| Crystal | System | Theory | Remark | Result |
|---|---|---|---|---|
| a-Al$_2$O$_3$/a-In$_3$GaZn$_2$O$_8$ interface with a nearby oxygen vacancy | 2.6 Å into the amorphous In3GaZn2O8 from interface 1, total charge +2, reaction: among the atoms of H in the O vacancy + H on a nearby anion, a step that breaks In-H, Zn-H and O-H and forms In-H and O-H | HISS + transition-state theory with a kT/h prefactor | one path at one site in one model; a more direct path may be much lower; not checked against measurements | log10 of the zero-point-corrected forward rate per second (at 125 °C) -10.9; log10 of the zero-point-corrected forward rate per second (at 400 °C) -0.9; log10 of the zero-point-corrected reverse rate per second (at 125 °C) -9.3; log10 of the zero-point-corrected reverse rate per second (at 400 °C) 0.0 |
| regular O atom near the interface of amorphous SiO2 on β-Ga2O3(-201) | 0.4 Å into the amorphous SiO2 from interface 2, total charge +1, reaction: O-H → H on another O, sought towards the channel's middle | r2SCAN + transition-state theory with a kT/h prefactor | one path at one site in one model; not checked against measurements | log10 of the zero-point-corrected forward rate per second (at 125 °C) 6.7; log10 of the zero-point-corrected forward rate per second (at 400 °C) 9.5 |
| an O vacancy near the interface of amorphous HfO2 on amorphous In3GaZn2O8 | 0.1 Å into the amorphous HfO2 from interface 1, total charge +1, reaction: H in the O vacancy → the vacancy + H on a nearby anion | HISS + transition-state theory with a kT/h prefactor | one path at one site in one model; not checked against measurements | log10 of the zero-point-corrected forward rate per second (at 125 °C) -5.6; log10 of the zero-point-corrected forward rate per second (at 400 °C) 2.2 |
| regular Si-O bond near the interface of SiO2 on Si(001) | 0.7 Å into the amorphous SiO2 from interface 1, total charge 0, reaction: among the atoms of Si-O + H2, a step that breaks H-H and forms Si-H and O-H | RPBE + transition-state theory with a kT/h prefactor | one path at one site in one model; a more direct path may be much lower; not checked against measurements | log10 of the zero-point-corrected forward rate per second (at 125 °C) -14.0; log10 of the zero-point-corrected forward rate per second (at 400 °C) -2.8; log10 of the zero-point-corrected reverse rate per second (at 125 °C) 6.0; log10 of the zero-point-corrected reverse rate per second (at 400 °C) 9.0 |
| SiO2 on Si0.5Ge0.5(001) strained to Si | Si dangling bond (backed by two Si and one Ge, a centre of the Pb family) near the interface, 0.9 Å into the Si0.5Ge0.5 from interface 1, total charge +1, reaction: Si-H + H in a bond of the channel → bare Si + H2 | HSE06 + transition-state theory with a kT/h prefactor | one path at one site in one model; this method missed its lab check | log10 of the zero-point-corrected forward rate per second (at 125 °C) -3.2; log10 of the zero-point-corrected forward rate per second (at 400 °C) 3.6; log10 of the zero-point-corrected reverse rate per second (at 125 °C) 3.7; log10 of the zero-point-corrected reverse rate per second (at 400 °C) 7.7 |
| a Si dangling bond (backed by two Ge and one O) near the interface of HfO2/SiO2 on Si0.75Ge0.25(001) strained to Si | 0.4 Å into the Si0.75Ge0.25 from interface 4, the lower (001) face of Si0.75Ge0.25 against SiO2, total charge 0, reaction: Si-H + HF → Si-F + H2 | RPBE + transition-state theory with a kT/h prefactor | one path at one site in one model; not checked against measurements | log10 of the zero-point-corrected forward rate per second (at 125 °C) -6.7; log10 of the zero-point-corrected forward rate per second (at 400 °C) 1.5 |
| an O vacancy near the interface of amorphous SiO2 on amorphous InGaZnO4 | 3.3 Å into the amorphous InGaZnO4 from interface 1, total charge +2, reaction: H in the O vacancy + H on a nearby anion → the vacancy + H2 | r2SCAN + transition-state theory with a kT/h prefactor | one path at one site in one model; not checked against measurements | log10 of the zero-point-corrected forward rate per second (at 125 °C) -1.5; log10 of the zero-point-corrected forward rate per second (at 400 °C) 4.6; log10 of the zero-point-corrected reverse rate per second (at 125 °C) 10.1; log10 of the zero-point-corrected reverse rate per second (at 400 °C) 11.5 |
| V_O defect in the interface region of HfO$_2$ on Ge(001) | 0.4 Å into the amorphous HfO2 from interface 1, the upper (001) face of Ge against HfO2, total charge +1, reaction: H in the O vacancy → the vacancy + H on a nearby anion | r2SCAN + transition-state theory with a kT/h prefactor | one path at one site in one model; may include a change elsewhere in the stack; not checked against measurements | log10 of the zero-point-corrected forward rate per second (at 125 °C) 4.9; log10 of the zero-point-corrected forward rate per second (at 400 °C) 8.4; log10 of the zero-point-corrected reverse rate per second (at 125 °C) -7.8; log10 of the zero-point-corrected reverse rate per second (at 400 °C) 0.9 |
| a-HfO$_2$/a-InGa$_3$Zn$_2$O$_8$ interface with a nearby oxygen vacancy | 1.7 Å into the amorphous InGa3Zn2O8 from interface 2, total charge +1, reaction: H in the O vacancy → the vacancy + H on a nearby anion | r2SCAN + transition-state theory with a kT/h prefactor | one path at one site in one model; not checked against measurements | log10 of the zero-point-corrected forward rate per second (at 125 °C) -4.5; log10 of the zero-point-corrected forward rate per second (at 400 °C) 2.9; log10 of the zero-point-corrected reverse rate per second (at 125 °C) -4.9; log10 of the zero-point-corrected reverse rate per second (at 400 °C) 2.6 |
| non-defect In-O bond near the interface of a-InGaZnO$_4$ covered by a-Al$_2$O$_3$ | 2.0 Å into the amorphous InGaZnO4 from interface 1, total charge 0, reaction: In-O + H2O → In-OH + H-O | HISS + transition-state theory with a kT/h prefactor | one path at one site in one model; the bonds that change differ from those named; not checked against measurements | log10 of the zero-point-corrected forward rate per second (at 125 °C) 9.4; log10 of the zero-point-corrected forward rate per second (at 400 °C) 11.1; log10 of the zero-point-corrected reverse rate per second (at 125 °C) 6.9; log10 of the zero-point-corrected reverse rate per second (at 400 °C) 9.6 |
| near-interface O vacancy in Al$_2$O$_3$/GaN(0001) | 4.7 Å into the amorphous Al2O3 from interface 2, the N face, (000-1), of GaN against Al2O3, total charge +1, reaction: H in the O vacancy → the vacancy + H on a nearby anion | r2SCAN + transition-state theory with a kT/h prefactor | one path at one site in one model; not checked against measurements | log10 of the zero-point-corrected forward rate per second (at 125 °C) -27.7; log10 of the zero-point-corrected forward rate per second (at 400 °C) -10.9 |
| an As dangling bond (backed by one Al, one Ga and one In) near the interface of Al2O3 on As-terminated In0.5Ga0.5As(001) | 1.1 Å into the In0.5Ga0.5As from interface 1, the upper As-terminated (001) face of In0.5Ga0.5As against Al2O3, total charge 0, reaction: among the atoms of As• + H2O, a step that breaks O-H and forms As-H | r2SCAN + transition-state theory with a kT/h prefactor | one path at one site in one model; a more direct path may be much lower; may include a change elsewhere in the stack; not checked against measurements | log10 of the zero-point-corrected forward rate per second (at 125 °C) 10.8; log10 of the zero-point-corrected forward rate per second (at 400 °C) 11.9 |
| N dangling bond (backed by two Si and one Ga) near the interface of Si$_3$N$_4$ on the polar faces of GaN | 1.5 Å into the amorphous Si3N4 from interface 1, the Ga face, (0001), of GaN against Si3N4, total charge 0, reaction: N-H + H′2 → N-H′ + HH′ | r2SCAN+rVV10 + transition-state theory with a kT/h prefactor | one path at one site in one model; not checked against measurements | log10 of the zero-point-corrected forward rate per second (at 125 °C) -4.1; log10 of the zero-point-corrected forward rate per second (at 400 °C) 3.1; log10 of the zero-point-corrected reverse rate per second (at 125 °C) -4.1; log10 of the zero-point-corrected reverse rate per second (at 400 °C) 3.1 |
| non-defect Al-O bond near the interface of a-InGaZn$_4$O$_7$ covered by a-Al$_2$O$_3$ | 2.9 Å into the amorphous Al2O3 from interface 1, total charge 0, reaction: Al-O + H2O → Al-OH + H-O | r2SCAN+rVV10 + transition-state theory with a kT/h prefactor | one path at one site in one model; the bonds that change differ from those named; more than one step, with one saddle converged; not checked against measurements | log10 of the zero-point-corrected forward rate per second (at 125 °C) -2.4; log10 of the zero-point-corrected forward rate per second (at 400 °C) 4.1; log10 of the zero-point-corrected reverse rate per second (at 125 °C) 3.0; log10 of the zero-point-corrected reverse rate per second (at 400 °C) 7.3 |
| near-interface As-Ga3 dangling bond for HfO$_2$ on GaAs(110) | 1.2 Å into the GaAs from interface 2, the lower (110) face of GaAs against HfO2, total charge 0, reaction: As• + H2 → As-H + H | r2SCAN+rVV10 + transition-state theory with a kT/h prefactor | one path at one site in one model; the released atom ends up bonded, not free; not checked against measurements | log10 of the zero-point-corrected forward rate per second (at 125 °C) 4.7; log10 of the zero-point-corrected forward rate per second (at 400 °C) 8.3; log10 of the zero-point-corrected reverse rate per second (at 125 °C) 4.7; log10 of the zero-point-corrected reverse rate per second (at 400 °C) 8.3 |
| Si DB (Si_3 back-bonded) near SiO$_2$/Si$_{0.75}$Ge$_{0.25}$(001), with Si$_{0.75}$Ge$_{0.25}$ strained to Si | 0.8 Å into the Si0.75Ge0.25 from interface 2, total charge -1, reaction: Si-H + H in a bond of the channel → bare Si + H2 | HSE06 + transition-state theory with a kT/h prefactor | one path at one site in one model; the bonds that change differ from those named; the reactants have a lower arrangement; this method missed its lab check | log10 of the zero-point-corrected forward rate per second (at 125 °C) 3.4; log10 of the zero-point-corrected forward rate per second (at 400 °C) 7.5 |
| non-defect In-O bond near the interface of a-In$_2$O$_3$ covered by a-HfO$_2$ | 1.1 Å into the amorphous In2O3 from interface 2, total charge 0, reaction: In-O + H2 → In-H + H-O | r2SCAN + transition-state theory with a kT/h prefactor | one path at one site in one model; an end point may not be fully relaxed; not checked against measurements | log10 of the zero-point-corrected forward rate per second (at 125 °C) 10.3; log10 of the zero-point-corrected forward rate per second (at 400 °C) 11.6; log10 of the zero-point-corrected reverse rate per second (at 125 °C) 6.2; log10 of the zero-point-corrected reverse rate per second (at 400 °C) 9.1 |
| a C dangling bond (backed by three Si) near the interface of SiO2 on the polar faces of 4H-SiC | 0.8 Å into the 4H-SiC from interface 2, the C face, (000-1), of 4H-SiC against SiO2, total charge 0, reaction: C• + H2O → C-OH + H | HSE06 + transition-state theory with a kT/h prefactor | one path at one site in one model; not checked against measurements | log10 of the zero-point-corrected forward rate per second (at 125 °C) -14.7; log10 of the zero-point-corrected forward rate per second (at 400 °C) -3.2; log10 of the zero-point-corrected reverse rate per second (at 125 °C) 1.6; log10 of the zero-point-corrected reverse rate per second (at 400 °C) 6.4 |
| V_O defect in the interface region of GeO$_2$ on Ge(001) | 0.6 Å into the amorphous GeO2 from interface 1, total charge +1, reaction: among the atoms of Ge-H-Ge, a step that breaks Ge-H and forms Ge-Ge and O-H | HISS + transition-state theory with a kT/h prefactor | one path at one site in one model; a more direct path may be much lower; an end point may not be fully relaxed; may include a change elsewhere in the stack; more than one step, with one saddle converged; not checked against measurements | log10 of the zero-point-corrected forward rate per second (at 125 °C) -5.7; log10 of the zero-point-corrected forward rate per second (at 400 °C) 2.1 |
| dangling orbital on arsenic back-bonded to two Ga atoms close to where Al$_2$O$_3$ meets the As-terminated (001) face of GaAs | 0.7 Å into the GaAs from interface 1, the upper As-terminated (001) face of GaAs against Al2O3, total charge 0, reaction: As• + H2 → As-H + H | RPBE + transition-state theory with a kT/h prefactor | one path at one site in one model; a route with other bond changes is lower; the released atom ends up bonded, not free; not checked against measurements | log10 of the zero-point-corrected forward rate per second (at 125 °C) 8.2; log10 of the zero-point-corrected forward rate per second (at 400 °C) 10.4 |
| a Si dangling bond (backed by three Si) near the interface of Al2O3 on Si(001) | 0.9 Å into the Si from interface 1, the upper (001) face of Si against Al2O3, total charge 0, reaction: Si-H + H2O → Si-OH + H2 | RPBE + transition-state theory with a kT/h prefactor | one path at one site in one model; a route with other bond changes is lower; not checked against measurements | log10 of the zero-point-corrected forward rate per second (at 125 °C) -3.8; log10 of the zero-point-corrected forward rate per second (at 400 °C) 3.3; log10 of the zero-point-corrected reverse rate per second (at 125 °C) -7.9; log10 of the zero-point-corrected reverse rate per second (at 400 °C) 0.8 |
| dangling bond on a twofold-coordinated N atom (two Si neighbors) close to the SiO$_2$/Si$_3$N$_4$ interface | 4.9 Å into the amorphous Si3N4 from interface 1, total charge 0, reaction: N-H → bare N + H on a nearby anion | RPBE + transition-state theory with a kT/h prefactor | one path at one site in one model; not checked against measurements | log10 of the zero-point-corrected forward rate per second (at 125 °C) -10.1; log10 of the zero-point-corrected forward rate per second (at 400 °C) -0.5; log10 of the zero-point-corrected reverse rate per second (at 125 °C) 10.7; log10 of the zero-point-corrected reverse rate per second (at 400 °C) 11.8 |
| Ge3≡Ge• dangling bond near the Al$_2$O$_3$/Ge(001) interface | 0.6 Å into the Ge from interface 2, the lower (001) face of Ge against Al2O3, total charge 0, reaction: Ge• + H2 → Ge-H + H | r2SCAN + transition-state theory with a kT/h prefactor | one path at one site in one model; the released atom ends up bonded, not free; an end point may not be fully relaxed; not checked against measurements | log10 of the zero-point-corrected forward rate per second (at 125 °C) -2.7; log10 of the zero-point-corrected forward rate per second (at 400 °C) 3.9 |
| an O vacancy near the interface of amorphous Al2O3 on amorphous SiO2 | 0.9 Å into the amorphous SiO2 from interface 1, total charge 0, reaction: Si-Si + H2 → Si-H + H-Si | r2SCAN + transition-state theory with a kT/h prefactor | one path at one site in one model; not checked against measurements | log10 of the zero-point-corrected forward rate per second (at 125 °C) -21.5; log10 of the zero-point-corrected forward rate per second (at 400 °C) -7.2; log10 of the zero-point-corrected reverse rate per second (at 125 °C) -8.3; log10 of the zero-point-corrected reverse rate per second (at 400 °C) 0.6 |
| an N dangling bond (backed by three Ga) near the interface of SiO2 on the polar faces of GaN | 0.8 Å into the GaN from interface 2, the N face, (000-1), of GaN against SiO2, total charge 0, reaction: N• + H2 → N-H + H | r2SCAN + transition-state theory with a kT/h prefactor | one path at one site in one model; a higher saddle may be missing; not checked against measurements | log10 of the zero-point-corrected forward rate per second (at 125 °C) 4.3; log10 of the zero-point-corrected forward rate per second (at 400 °C) 8.0; log10 of the zero-point-corrected reverse rate per second (at 125 °C) 0.6; log10 of the zero-point-corrected reverse rate per second (at 400 °C) 5.8 |
| N dangling bond (backed by two Si and one Ga) near the interface of Si$_3$N$_4$ on the polar faces of Al$_{0.25}$Ga$_{0.75}$N | 1.4 Å into the amorphous Si3N4 from interface 1, the metal face, (0001), of Al0.25Ga0.75N against Si3N4, total charge 0, reaction: N• + H2 → N-H + H | HISS + transition-state theory with a kT/h prefactor | one path at one site in one model; the dangling bond's spin starts on another atom; an end point may not be fully relaxed; not checked against measurements | log10 of the zero-point-corrected forward rate per second (at 125 °C) 4.4; log10 of the zero-point-corrected forward rate per second (at 400 °C) 8.1; log10 of the zero-point-corrected reverse rate per second (at 125 °C) 4.2; log10 of the zero-point-corrected reverse rate per second (at 400 °C) 8.0 |
| a-La$_2$O$_3$/a-SiO$_2$ interface with a nearby oxygen vacancy | 0.5 Å into the amorphous La2O3 from interface 1, total charge +1, reaction: H in the O vacancy → the vacancy + H on a nearby anion | r2SCAN + transition-state theory with a kT/h prefactor | one path at one site in one model; not checked against measurements | log10 of the zero-point-corrected forward rate per second (at 125 °C) -1.8; log10 of the zero-point-corrected forward rate per second (at 400 °C) 4.4; log10 of the zero-point-corrected reverse rate per second (at 125 °C) 6.4; log10 of the zero-point-corrected reverse rate per second (at 400 °C) 9.3 |
| an O vacancy near the interface of HfO2/SiO2 on Si(001) | 0.4 Å into the amorphous SiO2 from interface 3, the second interface of SiO2 with HfO2, total charge +1, reaction: H in the O vacancy → the vacancy + H on a nearby anion | HSE06 + transition-state theory with a kT/h prefactor | one path at one site in one model; not checked against measurements | log10 of the zero-point-corrected forward rate per second (at 125 °C) -11.4; log10 of the zero-point-corrected forward rate per second (at 400 °C) -1.3; log10 of the zero-point-corrected reverse rate per second (at 125 °C) 2.6; log10 of the zero-point-corrected reverse rate per second (at 400 °C) 7.0 |
| Si3≡Si• dangling bond near the Si$_2$N$_2$O/Si(001) interface | 1.0 Å into the Si from interface 2, total charge 0, reaction: Si• + H2 → Si-H + H | r2SCAN + transition-state theory with a kT/h prefactor | one path at one site in one model; the released atom ends up bonded, not free; an end point may not be fully relaxed; the same calculation in HSE06 missed its lab check | log10 of the zero-point-corrected forward rate per second (at 125 °C) 4.7; log10 of the zero-point-corrected forward rate per second (at 400 °C) 8.3 |
| dangling bond of N3≡Ga• type near the SiO$_2$ interface with both polar faces of Al$_{0.25}$Ga$_{0.75}$N | 0.6 Å into the Al0.25Ga0.75N from interface 1, the metal face, (0001), of Al0.25Ga0.75N against SiO2, total charge 0, reaction: Ga• + H2O → Ga-OH + H | RPBE + transition-state theory with a kT/h prefactor | one path at one site in one model; the released atom ends up bonded, not free; may include a change elsewhere in the stack; the reactants have a lower arrangement; not checked against measurements | log10 of the zero-point-corrected forward rate per second (at 125 °C) -2.9; log10 of the zero-point-corrected forward rate per second (at 400 °C) 3.8 |
| Si3≡Si• dangling bond near the HfO$_2$/Si(001) interface | 0.6 Å into the Si from interface 1, the upper (001) face of Si against HfO2, total charge +1, reaction: Si-H + H in a bond of the channel → bare Si + H2 | r2SCAN + transition-state theory with a kT/h prefactor | one path at one site in one model; the same calculation in HSE06 missed its lab check | log10 of the zero-point-corrected forward rate per second (at 125 °C) -15.6; log10 of the zero-point-corrected forward rate per second (at 400 °C) -3.7; log10 of the zero-point-corrected reverse rate per second (at 125 °C) -8.0; log10 of the zero-point-corrected reverse rate per second (at 400 °C) 0.7 |